DFT results

With WC, we obtain for TlGeI3 in Pm-3m a calculated minimum direct band gap of 0.292 eV.

Calculations on IrSb3 in Im-3 with HSE06 yield a calculated minimum direct band gap of 0.697 eV.

With HSEsol, we obtain for monoclinic indium gallium arsenide In5GaAs6 in Cm, No. 8 a calculated minimum direct band gap of 0.166 eV.

Calculations on rhombohedral SnSi5N8 in R-3m, No. 166 with HSE06@PBE yield a calculated minimum direct band gap of 3.808 eV.

With PBEsol+D3(BJ), we obtain for hexagonal PbSi2C3 in P63mc, No. 186 a calculated minimum direct band gap of 1.138 eV.

Calculations on trigonal Ge3Si in P3m1, No. 156 with r2SCAN yield a calculated minimum direct band gap of 0.333 eV.

Calculations on rhombohedral lithium tantalum niobium oxide Li2TaNbO6 in R3, No. 146 (+0.75% equibiaxial strain in (0001)) with HSE06@PBE yield a calculated minimum direct band gap of 5.449 eV.

Calculations on trigonal gallium indium nitride Ga5InN6 in P3m1, No. 156 with WC yield a calculated minimum direct band gap of 0.664 eV.